Computed values

1. α-cristobalite SiO2(101) with 4.9 single silanols per nm², etch step (*O)3Si(CH3) + O(g) → (*O)3Si(CH2•) + OH(g) (O• taking H), 1.63 nm² cell: rev-vdW-DF2//r2SCAN+rVV10 (remark: not checked against measurements) initial-state adsorption energy E_ads (negative values indicate binding) -0.32 eV, net reaction energy including product desorption, relative to the separated reactants -0.10 eV
2. Si(110) surface with its remaining dangling bonds terminated by H, reaction SiCl4(g) → SiCl3* + Cl* (dissociative adsorption) at two bonded surface atoms (bare Si and bare Si), surface supercell of 1.25 nm²: r2SCAN+rVV10 (remark: not checked against measurements) binding energy before reaction (negative if bound) -0.35 eV, ΔE_rxn from the separated reactants to the product -2.26 eV